{"formula": "third transition state in the aqueous cleavage of the Sn-N bond of SnF3-NHSn(OH)3 (a cluster model of the oxidised surface of a nitride of Sn) by HF2⁻", "case": "3 further explicit waters, etchant at 1 mol/L, a path on which the metal first binds the new group; at this point: Sn-O forms, Sn-N breaks and H transfer", "xc": "B3LYP-D4/C-PCM", "Sn–N distance to the leaving group [angstrom]": 2.950, "magnitude of the unstable-mode frequency [cm-1]": 83, "length of the forming Sn–O bond [angstrom]": 2.170, "attack angle relative to the bond to the leaving group [degrees]": 64}